Compound; System; Theory; WBI of the Ge–N bond to the leaving group; IAO-derived charge of the germanium center [e]; IAO partial charge of the leaving nitrogen atom [e]
second transition state in the aqueous cleavage of the Ge-N bond of GeF3-NHGe(OH)3 (a cluster model of the oxidised surface of a nitride of Ge) by acid hydrolysis with H3O⁺; "3 further explicit waters, etchant at 1 mol/L, associative path; at this point: H transfer"; ωB97M-V/SMD//B3LYP-D4; 0.69; 1.87; -1.00